{"compound": "Pd3B", "space_group": "C2/m", "system": "(131) slab", "method": "r²SCAN", "surface energy [J m-2]": 1.42}
{"compound": "Ti2AlC MAX phase", "method": "isotropic Eliashberg theory in r²SCAN", "T_c (iso. Eliashberg, r2SCAN, incl. any SOC correction) [K]": 0.0}